First-principles data

| Formula | Symmetry | Case | Method | Median mean free path of heat-carrying phonons [nm] | Median vg (heat carriers) [km s⁻¹] | Median lifetime of the phonons responsible for heat conduction [ps] |
|---|---|---|---|---|---|---|
| kyanite-type Al2GeO5 | P-1 | at 300 K | r2SCAN | 130 | 5.0 | 25 |
| monoclinic Rb2Nb3Cl9 | No. 12 | T = 300 K | r2SCAN+rVV10 | 9.2 | 1.3 | 5.9 |
| rhombohedral RbScS2 | No. 166 | T = 300 K | r2SCAN | 16 | 2.9 | 7.1 |
| hexagonal magnesium telluride (MgTe) | No. 176 | T = 300 K | r2SCAN+rVV10 | 30 | 1.4 | 19 |
| orthorhombic ZnTaNbO6 | No. 18 | T = 300 K | r2SCAN | 28 | 2.7 | 7.7 |
| orthorhombic CsYHgSe3 | No. 63 | T = 300 K | r2SCAN+rVV10 | 9.1 | 1.5 | 8.2 |
| FeB-type titanium monosilicide | - | T = 300 K | r2SCAN | 55 | 4.3 | 12 |
| rhombohedral Lu6IrO12 | No. 148 | T = 300 K | r2SCAN | 45 | 2.5 | 15 |
| monoclinic RbAu(IO3)4 | No. 5 | T = 600 K | r2SCAN | 5.6 | 1.6 | 3.3 |
| cubic ytterbium ruthenate (Yb2Ru2O7) | No. 227 | T = 300 K | r2SCAN | 110 | 3.1 | 20 |
| zirconium nickel stannide half-Heusler | - | T = 600 K | r2SCAN | 22 | 2.8 | 6.8 |
| monoclinic Sr3MgGe2O8 | No. 15 | T = 300 K | r2SCAN | 4.8 | 2.3 | 1.9 |
| 8H-carborundum | - | T = 600 K | r2SCAN | 110 | 6.8 | 18 |
| B2 FeCo | No. 221 | T = 300 K | r2SCAN | 66 | 2.9 | 20 |
| hexagonal praseodymium tribromide (PrBr3) | No. 176 | T = 300 K | r2SCAN+rVV10 | 10 | 1.7 | 5.4 |
| tetragonal CuBO2 | No. 122 | T = 600 K | r2SCAN | 0.91 | 3.2 | 0.27 |
| orthorhombic NbPd2 | No. 71 | T = 300 K | r2SCAN | 15 | 2.1 | 8.1 |
| trigonal lithium hexathiohypodiphosphate (Li4P2S6) | No. 164 | T = 300 K | r2SCAN | 11 | 3.5 | 2.9 |
| weberite-type Gd3NbO7 | No. 20 | T = 300 K | r2SCAN | 13 | 2.6 | 5.5 |
| orthorhombic ZnAlON | No. 29 | T = 600 K | r2SCAN | 110 | 3.8 | 22 |
| orthorhombic CaSn2O5 | No. 63 | T = 300 K | r2SCAN | 20 | 2.7 | 5.9 |
| Ba3SiO | Pnma | at 300 K | r2SCAN+rVV10 | 9.4 | 1.7 | 6.3 |
| wurtzite InSb | P63mc | at 300 K | r2SCAN+rVV10 | 160 | 1.8 | 69 |
| monoclinic MnAlO(PO4) | No. 14 | T = 600 K | r2SCAN+U | 19 | 3.1 | 5.3 |
| tetragonal Sr2SbH | No. 129 | T = 300 K | r2SCAN+rVV10 | 17 | 1.8 | 10 |
| Ba3ZnNb2O9 | P-3m1 | at 300 K | r2SCAN | 12 | 2.7 | 4.6 |
| hP12-tungsten diboride | - | T = 600 K | r2SCAN | 76 | 3.3 | 23 |
| triclinic SrNi2(PO4)2 | No. 2 | T = 600 K | r2SCAN+U | 8.5 | 3.1 | 2.7 |
| CsCuS4 | P212121 | at 300 K | r2SCAN+rVV10 | 8.8 | 1.4 | 6.8 |
| trigonal AlSiAsS | No. 156 | T = 300 K | r2SCAN+rVV10 | 170 | 3.3 | 46 |
| Sr2Bi2O2Te3 | C2/m | at 300 K | r2SCAN+rVV10 | 13 | 1.5 | 9.3 |
| orthorhombic calcium thioaluminate (CaAl2S4) | No. 66 | T = 300 K | r2SCAN | 8.9 | 3.0 | 3.4 |